Calculated properties

Formula & Space group & System & Theory & Remark & Result \\
\hline
SiO2 on polar 4H-SiC surfaces & - & C atom (bonded to 1 B at 1.64 Å and 3 Si at 1.90 to 1.91 Å; bonded to the added B; 1.3 Å into the 4H-SiC from the interface at the Si face (0001) of 4H-SiC) at a Si dangling bond (backed by three C) with B in place of the Si (charge 0; 1.2 Å into the 4H-SiC from the interface at the Si face (0001) of 4H-SiC) in a stack & r²SCAN ΔSCF on HSE06 geometries & atoms' shifts narrowly missed their lab check; one small model of the interface & C 1s core-level shift relative to the same atom in the defect-free structure 0.23 eV \\
reaction Ru(dmpd)2(g) + 8 O3(g) → Ru(s) + 10 CO2(g) + 4 CO(g) + 11 H2(g) & - & dmpd: 2,4-dimethylpentadienyl & CCSD(T) with measured sublimation enthalpies & - & heat of reaction at 298 K (ΔH) -58.99 eV \\
gaseous MoSF2 & - & name: difluorosulfidomolybdenum & binary-encounter-Bethe (BEB) theory on G0W0 levels//ωB97X-D3(BJ) & not checked against measurements & total electron-impact ionization cross section at 10 eV 0.0237 Å²; total electron-impact ionization cross section at 12 eV 0.372 Å²; total electron-impact ionization cross section at 15 eV 1.52 Å²; total electron-impact ionization cross section at 20 eV 3.79 Å²; total electron-impact ionization cross section at 30 eV 7.04 Å²; total electron-impact ionization cross section at 50 eV 9.73 Å² \\
m-zirconium dioxide & - & silicon-for-zirconium substitution complexed with a strontium-for-zirconium substitution, charge -1, spin 1/2, about C1 symmetry, nucleus: Zr with 7 O at 2.07 to 2.28 Å, 2.17 Å from the atom with the most spin & PBEsol on HSE06 geometries & this charge is never the stable one; the isotropic part is numerically unsure by about 3 MHz; the isotropic part lacks core polarization & isotropic ⁹¹Zr HFCC 6.60 MHz \\
CCH2CHCCCHCHC/Ir(100) adsorption system & - & - & RPBE//rev-vdW-DF2 & the same calculation in rev-vdW-DF2 missed its lab check & formation energy relative to CH4(g) and H2(g) 9.50 eV \\
amorphous 2:1:3 indium-gallium-zinc oxide & - & In atom (neighbours O at 2.11, 2.11, 2.13, 2.17, 2.20 and 2.31 Å; nearest metal Zn at 2.95 Å), pristine structure from quench run 4 & HSE06 ΔSCF on r²SCAN geometries & not checked against measurements; a learned potential made the glass & In 3d core-level binding energy shift relative to the In average in the defect-free film -0.74 eV \\
hydroxylated m-HfO2(-111) slab with 2.3 singly coordinated and 2.3 bridge-bonded OH groups per nm² of surface & - & C atom (bonded to 3 H and C) of intact adsorbed RuCpEt(CO)2, θ = 0.76 nm⁻² & r²SCAN ΔSCF on r²SCAN+rVV10 geometries & its lab check passed, but had no case like this & C 1s core ionization energy (relative to the vacuum level of the surface with no adsorbate, calibrated using one experimental peak) 289.71 eV \\
wurtzite aluminum nitride & - & sulfur-for-nitrogen substitution complexed with a zirconium-for-aluminum substitution, charge -1, spin 1/2, about C1 symmetry, nucleus: Zr with 4 N at 2.13 to 2.50 Å and 1 S at 2.42 Å, part of the defect and with the most spin & HSE06 & hardly checked against measurements for such a metal; the ground state is unsure; much of the isotropic part may be the PAW potential's error; the isotropic part is numerically unsure by about 3 MHz; the orbital term is left out, and may be large; the isotropic part lacks core polarization & isotropic ⁹¹Zr HFCC 62.4 MHz \\
NH3 adsorbed on Mo(321) precovered with 1.2 C6H6 per nm² & - & 1.67 nm² cell & rev-vdW-DF2 & this method missed its lab check on clean surfaces; the clean surface's cell may differ in width & ΔE_ads relative to the clean surface (positive = weaker adsorption) 0.10 eV \\
amorphous In-Zn oxide (In:Zn = 5:1) & - & O atom (neighbours In at 2.17 Å (which has 6 O), In at 2.17 Å (6 O), In at 2.24 Å (6 O), In at 2.30 Å (5 O); 2.86 Å from the defect) at an O vacancy with one H 2.1 Å away (charge -1; as H on metal; the missing O was bonded to 3 In; the metals nearest to the vacant site are In at 1.7 Å, In at 1.8 Å, In at 2.2 Å, In at 3.6 Å and In at 3.9 Å) & r2SCAN & such values missed their lab check; a learned potential made the glass; the structure isn't a minimum in HSE06; metals trap two of the electrons, and in HSE06 such forms are almost never as stable as charge +1 & ¹⁷O quadrupole coupling C_Q (eQV_zz/h) -2.96 MHz; electric field gradient asymmetry parameter 0.59 \\
clean Si(001)-(2×1) surface & - & band of the symmetric Si-C stretch of C bonded to four Si (mixed with the motion of the slab's own bonds; skeletal bend at C bonded to four Si; one mode per cell) at the reacting site after the step SiH2Cl2(g) → SiHCl2* + H* (at the two atoms of one dimer (bare Si and bare C)), lateral cell size 2.4 nm² & r²SCAN+rVV10 & the product may have lower forms & harmonic wavenumber ν̃ of the deuterated analogue (D instead of H) 513 cm-1 \\
MgF2 bulk & P42/mnm & etch reaction MgF2(s) + CF3COOH(g) → MgF(CF3COO)(g) + HF(g) & HSE06-D3(BJ)//r²SCAN+rVV10 & only r2SCAN+rVV10 has a lab check's verdict & overall reaction energy per atom removed 3.77 eV \\